DFT results

With r²SCAN, we obtain for the (100) surface plane of Ag2Zr in I4/mmm, no. 139 (thickness t = 8.8 Å) a density of states within about 0.2 eV of the Fermi level of 0.631 states/eV per atom.